First-principles data

When rhombohedral Al$_4$PAs$_2$Sb (R3m) is calculated with r2SCAN+D4, the calculated smallest direct gap is 1.264 eV.
We ran HSE06 on a sheet of Mo2SeTe3 (+1% uniaxial strain in its plane, at right angles to a shortest lattice vector) (remark: doubtful) and found that its ionization energy is 5.2 eV.